With hybrid DFT (HSE06), we obtain for tetragonal BaAuP (I4₁md) (remark: doubtful: the gap is so narrow that the bands may be crossed or inverted) a computed smallest direct gap of 0.115 eV.

Calculations on orthorhombic WMoIrAl (Pmmm) with r2SCAN+SOC yield a volume of 14.8 Å³ per atom.